Simulation summary

| crystal | case | theory | remark | C_Q(¹⁷O) [MHz] | quadrupolar asymmetry |
|---|---|---|---|---|---|
| amorphous InGaZnO4 of low density (5.24 g/cm³) | O atom (bonded to 1 In, 2 Ga and 1 Zn; 3.06 Å from the defect) at an O vacancy holding one H (charge -1; as H on metal; the missing O was bonded to 1 Ga and 2 Zn; nearest metals Zn at 1.3 Å, Zn at 1.6 Å, Ga at 1.7 Å, In at 3.1 Å and Zn at 3.5 Å) | r²SCAN | such values missed their lab check; a learned potential made the glass; metals trap two of the electrons, and in HSE06 such forms are almost never as stable as charge +1 | 2.85 | 0.07 |